Simulation summary

| crystal | system | method | remark | standard Gibbs energy change at 25 °C [kJ/mol] |
|---|---|---|---|---|
| aqueous conversion of [Cu(HO2)(H2O2)(O2)(H2O)] (square planar, triplet, ligand bound by 2 O and 1 OH, protonated at O ×2 and coordinated O) to [Cu(HO2)(H2O2)(O2)(H2O)] (square pyramidal, triplet, ligand bound by 3 O and 1 OH, protonated at O ×2 and coordinated O) | ligand, in any protonation state: peroxide | r2SCAN-D4/SMD//B3LYP-D4 with no outer waters | not checked against measurements; a ligand is largely a radical, so the oxidation state is only formal | -3.7 |
| aqueous conversion of [Cu(C4H4O4)(H2O)2]⁻ (seesaw, singlet, ligand bound by 2 carboxyl O) to [Cu(C4H4O4)(H2O)]⁻ (linear, singlet, ligand bound by 1 carboxyl O) | balanced by liquid water; ligand, in any protonation state: succinate | ωB97M-V/SMD//B3LYP-D4 with 12 explicit outer waters and a learned potential's vibrations | not checked against measurements; unsure by about 10 kJ/mol | 18.0 |